| Crystal | System | Functional | Remark | Result |
|---|---|---|---|---|
| substrate-free Hf0.5Zr0.5O2 film with a thickness of 8 cation layers, cut parallel to the (101) plane of the polar Pca21 crystal | [001] polar axis, Hf and Zr on alternating atomic planes, H2O adsorbed on both surfaces at 4 per 37 Å² each | one-shot HSE06 on r2SCAN+rVV10 orbitals and geometries | the same calculation in r2SCAN+rVV10 missed its lab check; includes the effect of the field from its faces' net charge; it may have no barrier to the lower form; only metastable | energy change from the bare film (per H2O taken up, negative if favorable) -1.166 eV |
| substrate-free HfO2 film with a thickness of 8 cation layers, cut parallel to the (011) plane of the polar Pca21 crystal | polarization along c, 1 NH2⁻ adsorbed on the positive surface and 1 H⁺ on the negative surface per 37 Å² cell | LDA on r2SCAN+rVV10 geometries | not checked against measurements; rough, as the bare film leaves this phase | energy change from the bare film (per pair of charges put on the faces, taking up NH3, negative if favorable) -0.815 eV |
| free-standing ZrO2 slab (parent phase: tetragonal P42/nmc, orientation: (100), cation layers: 8) | indices referred to a 3.6 × 3.6 × 5.2 Å cell, 3 O adsorbed as peroxide per 37 Å² surface cell on each side | one-shot HSE06 on r2SCAN+rVV10 orbitals and geometries | not checked against measurements; it may have no barrier to the lower form; rough, as the bare film leaves this phase; only metastable | energy change from the bare film (per O added as a peroxide, taking up O2, negative if favorable) 0.887 eV |